First-principles data

Q: What does HSE give for the (11-20) face of AgCuAl4 in P3m1, trigonal (5.7 Å film) (remark: doubtful: the cells may differ in a second way, such as a distortion that only some of them made, so their differences needn't come from the stated change)?
A: The density of states within about 0.2 eV of the Fermi energy is 0.290 states/eV per atom.

Task: estimate the HSE result for the (010) surface of NbPdSi in Pnma (7.5 Å film).
Answer: density of states within about 0.2 eV of the Fermi energy 0.492 states/eV per atom

Q: What does LDA give for a (0001) film of Fe (about 8 Å thick)?
A: The density of states within about 0.2 eV of the Fermi energy is 1.614 states/eV per atom, the electron spin polarization in an energy window around EF is -0.58 % and the largest single-site spin moment (m_max) is 0.774 μ_B.

Q: What does HSEsol give for Mg4Pt2Ag in R-3m, rhombohedral?
A: The density of states within about 0.2 eV of the Fermi energy is 0.309 states/eV per atom.

Task: estimate the r²SCAN+SOC result for Sr4ZnIn in P4/mmm, tetragonal.
Answer: density of states within about 0.2 eV of the Fermi energy 0.767 states/eV per atom

Task: estimate the GGA-PBEsol result for YTaAl in P4/nmm.
Answer: density of states within about 0.2 eV of the Fermi energy 0.910 states/eV per atom, Hill shear modulus 28.09 GPa, VRH Young's modulus 76.11 GPa, C11 107.3 GPa, C12 100.7 GPa and C13 57.44 GPa

Q: What does GGA-PBEsol give for the (001) face of ScTi3 in Pmmn, orthorhombic (5.2 Å film)?
A: The density of states within about 0.2 eV of the Fermi energy is 2.133 states/eV per atom.

Q: What does r²SCAN+SOC give for the (110) face of Heusler HfPd2Sn in Fm-3m, cubic (11.5 Å film)?
A: The density of states within about 0.2 eV of the Fermi energy is 0.565 states/eV per atom.

Q: What does GGA-PBEsol give for the (100) face of Co3Pt4Ni in I4/mmm, tetragonal (9.4 Å film)?
A: The density of states within about 0.2 eV of the Fermi energy is 1.323 states/eV per atom, the electron spin polarization in an energy window around EF is -63.88 % and the largest single-site spin moment (m_max) is 2.071 μ_B.

Q: What does HSE give for CoAl2Si2 in C2/m, monoclinic?
A: The density of states within about 0.2 eV of the Fermi energy is 0.230 states/eV per atom.

Q: What does HSE give for TiZnGa in P-6m2, hexagonal?
A: The density of states within about 0.2 eV of the Fermi energy is 0.292 states/eV per atom and the avg. Fermi velocity vF is 4.814 10⁵ m/s.

Task: estimate the r²SCAN result for a (11-20) film of Au2InSn (about 8 Å thick (on the ordered crystal's own axes), with Bi for the outermost In).
Answer: density of states within about 0.2 eV of the Fermi energy 0.407 states/eV per atom

Task: estimate the HSE result for MgNiP in P4/nmm, tetragonal.
Answer: density of states within about 0.2 eV of the Fermi energy 0.350 states/eV per atom

Q: What does HSE give for the (100) face of BaPtSi3 in I4mm, tetragonal (11.0 Å film)?
A: The density of states within about 0.2 eV of the Fermi energy is 0.360 states/eV per atom.

Task: estimate the GGA-PBEsol result for the (11-20) face of Sc4ZnC2Bi in P-6m2, hexagonal (8.4 Å film).
Answer: density of states within about 0.2 eV of the Fermi energy 0.640 states/eV per atom

Task: estimate the PBEsol+SOC result for the (111) face of Cu3Au-type MnPd3 (4.4 Å film) (remark: doubtful).
Answer: density of states within about 0.2 eV of the Fermi energy 0.888 states/eV per atom

Task: estimate the MS0 result for Ag6Al in R-3, rhombohedral.
Answer: density of states within about 0.2 eV of the Fermi energy 0.302 states/eV per atom

Q: What does r²SCAN give for the (110) surface of Ir3CoSi2 in Pmc21 (6.9 Å film)?
A: The density of states within about 0.2 eV of the Fermi energy is 0.527 states/eV per atom, the electron spin polarization in an energy window around EF is -9.63 % and the largest single-site spin moment (m_max) is 1.644 μ_B.

Q: What does HSE give for a (110) film of ZrTaRu (about 11 Å thick, with Fe for the outermost Ru)?
A: The density of states within about 0.2 eV of the Fermi energy is 0.553 states/eV per atom.

Q: What does rMS-RPBEl give for the (100) face of Mg2LaZn2 in I4/mmm, tetragonal (4.3 Å film)?
A: The density of states within about 0.2 eV of the Fermi energy is 1.030 states/eV per atom.

Task: estimate the r²SCAN result for the (100) face of Ca2Cu3O5 in Cmmm, orthorhombic (3.8 Å film).
Answer: density of states within about 0.2 eV of the Fermi energy 0.391 states/eV per atom

Task: estimate the rVV10 result for the (10-10) face of Pd3In in P6_3/mmc, hexagonal (9.8 Å film) (remark: doubtful).
Answer: density of states within about 0.2 eV of the Fermi energy 0.761 states/eV per atom

Q: What does r²SCAN give for the (100) face of ZrInAl2 in I-4m2, tetragonal (4.0 Å film) (remark: doubtful)?
A: The density of states within about 0.2 eV of the Fermi energy is 0.668 states/eV per atom.

Task: estimate the optB88-vdW result for the (100) face of LaIr2Al2 in P4/nmm, tetragonal (10.7 Å film) (remark: doubtful).
Answer: density of states within about 0.2 eV of the Fermi energy 0.609 states/eV per atom

Task: estimate the vdW-DF-cx result for LiMoOsAl in F-43m, cubic.
Answer: density of states within about 0.2 eV of the Fermi energy 0.129 states/eV per atom

Task: estimate the HISS result for a thin film exposing the (100) face of FePd2Cu (about 8 Å thick ({110} on the underlying tetragonal axes), with Ag for the outermost Cu) (remark: doubtful: the cells may be in different spin or electronic states, so their differences needn't come from the stated change).
Answer: density of states within about 0.2 eV of the Fermi energy 0.196 states/eV per atom, electron spin polarization in an energy window around EF 2.27 % and largest single-site spin moment (m_max) 3.670 μ_B

Q: What does GGA-PBEsol give for the (11-20) face of Fe3Co3Ni in R3m, rhombohedral (4.9 Å film)?
A: The density of states within about 0.2 eV of the Fermi energy is 1.084 states/eV per atom, the electron spin polarization in an energy window around EF is -60.66 % and the largest single-site spin moment (m_max) is 2.925 μ_B.

Q: What does r²SCAN give for Sc3RhAu2 in P4/mmm (remark: doubtful)?
A: The density of states within about 0.2 eV of the Fermi energy is 0.664 states/eV per atom.

Task: estimate the r²SCAN result for the (110) face of ZrPtPdIn in F-43m, cubic (4.6 Å film).
Answer: density of states within about 0.2 eV of the Fermi energy 0.800 states/eV per atom

Task: estimate the LDA result for an ultrathin sheet of GeBiGaTe4 in R3m, rhombohedral (2 layers).
Answer: density of states within about 0.2 eV of the Fermi energy 0.243 states/eV per atom

Q: What does HISS give for a thin film exposing the (110) face of Fe3PtNi2 (about 7 Å thick (on the ordered crystal's own axes), with Mn for the outermost Fe)?
A: The density of states within about 0.2 eV of the Fermi energy is 0.295 states/eV per atom, the electron spin polarization in an energy window around EF is -17.33 % and the largest single-site spin moment (m_max) is 4.377 μ_B.

Task: estimate the r²SCAN result for the (10-10) face of Ti2C in P-3m1, trigonal (10.5 Å film).
Answer: density of states within about 0.2 eV of the Fermi energy 1.004 states/eV per atom